Simulation summary

When MgZn2N2 in I-4m2 is calculated with hybrid DFT (HSE06), the formation energy is -0.3 eV/atom.